First-principles data

* Sc2Mn3Ir (C2/m), (201)-oriented surface: r2SCAN workfunction 3.9 eV